[r²SCAN with spin–orbit coupling] K2Pt(NO2)4Br2 (P21/c): r2SCAN gap with the coupling = 2.17 eV